Simulation summary

- CdIn4Sb4Te (P1): HSE06 calculated band-gap energy 0.51 eV
- Ta5Si3N (P6_3/mcm): r2SCAN net magnetic moment μ 0.00 μ_B/atom
- BaSnO2 (Pmmn): r2SCAN+rVV10 E_form -2.13 eV atom⁻¹
- TaNiAs (Pnma): PBEsol volume per atom 13.8 Å³/atom
- Sb8Se9S3 (P-1), As on S's site: r2SCAN+rVV10, against HSE06's band edges donor transition level below the conduction band minimum 0.85 eV, EA − EV 0.64 eV, depth of the deepest CTL from the closest band edge 0.64 eV, photon energy ħω_max at the maximum of the defect emission band 0.61 eV, classical carrier capture barrier ΔEb 0.20 eV
- (100)-oriented Ti4NbIn3 surface (P4/mmm): r2SCAN specific surface energy 1.64 J m-2
- Sc2OsGa (P4/mmm): r2SCAN volume per atom 17.6 Å³/atom
- La2Co2Ag (Cmmm): r2SCAN bulk modulus B0 57 GPa